First-principles data

V2ZnN (P63/mmc); WC; density of states within about 0.2 eV of the Fermi level: 0.687 states/eV per atom